| Crystal | Space group | Method | V/N [Å³ per atom] |
|---|---|---|---|
| VW2N3 | P-62c | r²SCAN | 9.7 |